At the RPBE level, η-Hf3N2 [No. 166] (-1% [0001] uniaxial strain) shows a volume of 14.2 Å³/atom.
According to MACE-MPA-0 (machine-learned potential), GeSnO3 [No. 221] has a formation energy of -1.13 eV/atom.